Calculations on Al0.6875Ga0.3125As/AlP on AlP(110) with HSE06 + spin-orbit coupling yield an electron barrier from the first layer into the second of -0.0861 eV, a hole barrier from the first layer into the second of 0.980 eV, a theoretical first layer's gap of 1.36 eV and a theoretical second layer's gap of 2.25 eV. With HSE06 + spin-orbit coupling, we obtain for AlP/AlAs0.3125P0.6875 on AlP(110) an electron barrier from the first layer into the second of 0.0117 eV, a hole barrier from the first layer into the second of -0.304 eV, a theoretical first layer's gap of 2.25 eV and a theoretical second layer's gap of 1.96 eV. Calculations on the HgCdS (Hg fraction 0.5)/Hg₀.₁₈₇₅Cd₀.₁₈₇₅Mg₀.₆₂₅S₀.₉₃₇₅Te₀.₀₆₂₅ heterojunction, strained to Hg₀.₅Cd₀.₅S (001) with HSE06 + spin-orbit coupling yield an electron barrier from the first layer into the second of 0.978 eV, a hole barrier from the first layer into the second of 0.234 eV, a theoretical first layer's gap of 1.16 eV and a theoretical second layer's gap of 2.37 eV. Calculations on Si0.09375Ge0.90625/Hg0.3125Zn0.6875S0.875Se0.125 on Ge(110) with HSE06 + spin-orbit coupling (remark: this method failed a lab check: barrier for electrons) yield an electron barrier from the first layer into the second of -0.478 eV. With HSE06 + spin-orbit coupling, we obtain for the InGaSb (In fraction 0.1875)/InAlSb (In fraction 0.0625) heterojunction, strained to InAs₀.₈₇₅Sb₀.₁₂₅ (001) an electron barrier from the first layer into the second of 0.603 eV, a hole barrier from the first layer into the second of 0.446 eV, a theoretical first layer's gap of 0.404 eV and a theoretical second layer's gap of 1.45 eV. With HSE06 + spin-orbit coupling, we obtain for the SiGe (Ge fraction 0.46875)/SiGe (Ge fraction 0.90625) heterojunction, strained to Si₀.₂₅Ge₀.₇₅ (001) an electron barrier from the first layer into the second of 0.335 eV, a hole barrier from the first layer into the second of -0.336 eV, a theoretical first layer's gap of 0.807 eV and a theoretical second layer's gap of 0.806 eV. With HSE06 + spin-orbit coupling, we obtain for the InGaAs (In fraction 0.5)/InAlAs (In fraction 0.5) heterojunction, strained to InP (001) an electron barrier from the first layer into the second of 0.501 eV, a hole barrier from the first layer into the second of 0.276 eV, a theoretical first layer's gap of 0.652 eV and a theoretical second layer's gap of 1.43 eV. With HSE06 + spin-orbit coupling, we obtain for In0.5625Al0.125Ga0.3125P/GaP0.5625Sb0.4375 on Al0.0625Ga0.9375As(001) an electron barrier from the first layer into the second of 0.161 eV, a hole barrier from the first layer into the second of -0.815 eV, a theoretical first layer's gap of 2.00 eV and a theoretical second layer's gap of 1.35 eV.